{"compound": "clean Cu(111)", "system": "inhibitor layer of benzaldehyde (bound by benzaldehyde → C7H5O* + ½ H2), supercell area of 1.48 nm²", "method": "RPBE//r²SCAN+rVV10", "remark": "r2SCAN+rVV10 missed its lab check on layers' densities and losses; this layer may not form", "ΔE_rxn per added molecule, 0 → 0.7 nm⁻² [eV]": 1.42, "ΔE_rxn per added molecule, 0.7 → 1.3 nm⁻² [eV]": 1.58, "ΔE_rxn per added molecule, 1.3 → 2 nm⁻² [eV]": 1.03, "ΔE_rxn per added molecule, 2 → 2.7 nm⁻² [eV]": 0.95, "ΔE_rxn per added molecule, 2.7 → 3.4 nm⁻² [eV]": 1.44, "ΔE_rxn per added molecule, 3.4 → 4 nm⁻² [eV]": 1.00}